Calculated properties

crystal & symmetry & theory & remark & mean electron mass [m_e] \\
\hline
Sc4Se3SCl4 & Fmm2 & r2SCAN+rVV10 & - & 1.85 \\
Au₃La₃Sb₂AsH₃ & R3 & PBEsol & doubtful: the gap is so narrow that the bands may be inverted & 0.66 \\
Si4Se5SO2 & C2 & r2SCAN & - & 0.59 \\
Al₂Ga₃P₄As & R3m & HSE06 & - & 0.34 \\
CsYRuH6 & F-43m & PBEsol & doubtful & 1.55 \\
CsRbInBr5 & Pmmm & SCAN & - & 0.53 \\
Na₃LiI₄ & I4̄2m & r2SCAN & - & 0.36 \\
SnSiSSe₃ & P3m1 & rVV10 & - & 0.32 \\